Simulation summary

Compound & Space group & Case & Functional & Remark & Surface energy [J/m2] \\
\hline
(100) Y2Ge3N4O3 surface & P-421m & 11.7 Å film & OFR2 & doubtful: it includes the strain energy of another functional's geometry & 1.84 \\
(001) Pt8PdAl2 surface & C2/m & 17.8 Å film & PBEsol & - & 2.09 \\
(100) CdZnSe2 surface & Pmn21 & 4.1 Å film & PET-OMAD-S (machine-learned potential) & - & 0.28 \\
BaCaAsF & P4/nmm & (101) surface, 8.4 Å film & r2SCAN & doubtful: the cells may differ in a second way, such as a distortion that only some of them made, so their differences needn't come from the stated change & 0.45 \\
HfNbCSn & P-3m1 & (11-20) surface, 4.9 Å film & r2SCAN & - & 2.11 \\
(001) V7W2Mo2 surface & C2/m & 5.7 Å film & HSE06 & doubtful: it includes the strain energy of another functional's geometry & 3.20 \\
(10-10) La3RhPt2In3 surface & P-62m & 19.9 Å film & r²SCAN+SOC & doubtful: it includes the strain energy of another functional's geometry & 1.17 \\
PbSe & P63/mmc & (11-20) surface, 6.3 Å film & sX-LDA & doubtful: it includes the strain energy of another functional's geometry & 0.59 \\